First-principles data

Ti3Ge (space group I-4) by r2SCAN+Gutzwiller → Gutzwiller mass enhancement m*/m 1.10, γ per f.u. (Gutzwiller) 9.6 mJ/(mol K²), RMS local magnetic moment along one axis on the most magnetic site (Gutzwiller approximation) 1.58 Bohr magnetons